low-density amorphous InGaZnO4 (4.75 g/cm³), In atom (bonded to 5 O at 2.11 to 2.29 Å), quenched structure 1, no defects; LAK on r2SCAN geometries (remark: such values missed their lab check, which had only other elements; a learned potential made the glass; the sign means little, as η is near 1); ¹¹⁵In NMR quadrupolar coupling parameter C_Q: -288 MHz
amorphous In-Ga-Zn oxide (In:Ga:Zn = 4:2:3), In atom (bonded to 5 O; to 6 O without the defect; 2.34 Å from the defect) at an O vacancy (charge +2; the missing O was bonded to 2 In and 1 Ga; nearest metals In at 2.3 Å, In at 2.3 Å, Ga at 2.4 Å, Zn at 2.6 Å and Zn at 3.4 Å); LAK on r2SCAN geometries (remark: such values missed their lab check, which had only other elements; a learned potential made the glass); ¹¹⁵In NMR quadrupolar coupling parameter C_Q: 242 MHz
a-InGaZnO (In:Ga:Zn = 3:1:2), In atom (bonded to 6 O at 2.10 to 2.59 Å), quenched structure 1, no defects; HSE06 on r2SCAN geometries (remark: such values missed their lab check, which had only other elements; a learned potential made the glass); ¹¹⁵In NMR quadrupolar coupling parameter C_Q: -263 MHz
a-InGaZnO (In:Ga:Zn = 10:1:1), In atom (bonded to 6 O; 3.85 Å from the defect) at interstitial H (charge -1; as a hydroxyl; nearest metals In at 2.6 Å, In at 2.6 Å, In at 2.6 Å, In at 2.7 Å and In at 3.4 Å); r²SCAN (remark: such values missed their lab check, which had only other elements; a learned potential made the glass; it may ionize in a larger cell; metals trap two of the electrons, and in HSE06 such forms are almost never as stable as charge +1); ¹¹⁵In NMR quadrupolar coupling parameter C_Q: 142 MHz; quadrupole asymmetry parameter η: 0.62
a-In2O3, In atom (with a share of the trapped electrons; neighbours O at 2.05, 2.10, 2.24 and 2.38 Å; nearest metal In at 2.89 Å; 2.71 Å from the defect) at interstitial H (charge -1; as a hydroxyl; nearest metals In at 2.7 Å, In at 2.7 Å, In at 2.8 Å, In at 3.0 Å and In at 3.1 Å); HSE06 on r2SCAN geometries (remark: such values missed their lab check, which had only other elements; a learned potential made the glass; it may ionize in a larger cell; metals trap two of the electrons, and in HSE06 such forms are almost never as stable as charge +1); ¹¹⁵In NMR quadrupolar coupling parameter C_Q: 247 MHz; quadrupole asymmetry parameter η: 0.34
a-InGaZnO (In:Ga:Zn = 4:1:1), In atom (bonded to 6 O; 3.13 Å from the defect) at an O vacancy holding two H (charge 0; as two H on metals; the missing O was bonded to 3 In and 1 Ga; nearest metals In at 2.2 Å, In at 2.2 Å, In at 2.2 Å, Ga at 2.3 Å and In at 3.1 Å); r²SCAN (remark: such values missed their lab check, which had only other elements; a learned potential made the glass); ¹¹⁵In NMR quadrupolar coupling parameter C_Q: 125 MHz; quadrupole asymmetry parameter η: 0.36
amorphous In-Ga-O with In:Ga = 1:1, In atom (bonded to 6 O; to 5 O without the defect; 3.09 Å from the defect) at an O vacancy (charge +2; the missing O was bonded to 1 In and 2 Ga; nearest metals Ga at 2.3 Å, Ga at 2.3 Å, Ga at 2.6 Å, Ga at 2.8 Å and In at 3.1 Å); LAK on r2SCAN geometries (remark: such values missed their lab check, which had only other elements; a learned potential made the glass); ¹¹⁵In NMR quadrupolar coupling parameter C_Q: -399 MHz
a-InGaZnO (In:Ga:Zn = 3:1:1), In atom (with a share of the trapped electrons; neighbours O at 2.08, 2.26, 2.30 and 2.30 Å; nearest metal Zn at 2.89 Å; 1.92 Å from the defect) at an O vacancy (charge 0; the missing O was bonded to 2 In and 1 Zn; nearest metals In at 1.7 Å, Zn at 1.8 Å, In at 1.9 Å, In at 3.3 Å and Zn at 3.3 Å); HSE06 on r2SCAN geometries (remark: such values missed their lab check, which had only other elements; a learned potential made the glass; it may ionize in a larger cell; includes a lasting rearrangement of the glass); ¹¹⁵In NMR quadrupolar coupling parameter C_Q: -385 MHz; quadrupole asymmetry parameter η: 0.53